DFT results

crystal	symmetry	system	functional	remark	result
GaAl3N3Sb	P3m1	sheet, thickness 1 layer	r2SCAN+rVV10	-	formation energy -1.02 eV per atom
Ag5Sn	R32	-	r²SCAN	-	density 9.989 g/cm³; mean distance to the nearest neighbour 2.942 Å; lattice constant a 5.117 Å; lattice constant c 14.47 Å; mean distance from Ag to its 12 nearest neighbours 2.954 Å
B2NP	Pmc2_1	S at the P position (SP), 1 in every 16 substituted	DFT-LDA	doubtful: it includes the strain energy of another functional's geometry	substitution energy 1.24 eV
Ca2NiAgC	P4/mmm	neutral Ag vacancy (VAg), 30-atom host supercell, chemical potentials taken from the elemental phases	rev-vdW-DF2	doubtful: it includes the strain energy of another functional's geometry	formation energy 0.62 eV